LiUO3 (space group R3c), (11-20) surface, 5.4 Å film / DFT-PBEsol / net spin moment 0.20 Bohr magnetons per atom
Mn4OsGe (space group Cmmm) / HSEsol / net spin moment 2.51 Bohr magnetons per atom
(101) CoPd2Al3 surface (space group P4/mmm), 11.1 Å film / DFT-HSE06 / net spin moment 0.24 Bohr magnetons per atom
ScVAu4 (space group P4/mmm) / DFT-HSE06 / net spin moment 0.41 Bohr magnetons per atom
Hf3V3Nb2Co4 (space group I4/mmm) / DFT-HSE06 / net spin moment 0.62 Bohr magnetons per atom
La2NiTiO6 (space group R-3) / HISS (remark: not the ground state) / net spin moment 0.20 Bohr magnetons per atom
FeCoPt2O6 (space group Cmmm) / DFT-HSE06 / net spin moment 0.50 Bohr magnetons per atom
(10-10) Co3AuSn2 surface (space group P-3m1), 14.9 Å film / DFT-HSE06 / net spin moment 0.84 Bohr magnetons per atom
LiNd2O3H (space group Immm) / TASK / net spin moment 0.86 Bohr magnetons per atom
Li3UO4 (space group I4/mmm) / TASK / net spin moment 0.12 Bohr magnetons per atom
VW (space group Cmmm), (100) surface, 7.7 Å film / DFT-PBEsol / net spin moment 0.32 Bohr magnetons per atom
Fe2Co3Ge (space group P-3m1) / MVS / net spin moment 1.81 Bohr magnetons per atom
(100) Sr2MnO3Cl surface (space group P4/nmm), 5.8 Å film / DFT-PBEsol / net spin moment 0.57 Bohr magnetons per atom
MnSnS3 (space group P21/m) / r²SCAN+rVV10 / net spin moment 0.92 Bohr magnetons per atom
CuMoO4-III (space group P-1), (100) surface, 4.6 Å film / DFT-r2SCAN (remark: not the ground state) / net spin moment 0.17 Bohr magnetons per atom
(110) L21 MnRu2Ga surface, 4.2 Å film / DFT-r2SCAN (remark: not the ground state; doubtful) / net spin moment 0.42 Bohr magnetons per atom